r²SCAN+D4 gives the (0001) surface of hexagonal Nb₂S (P6₃/mmc) a work function φ of 5.18 eV.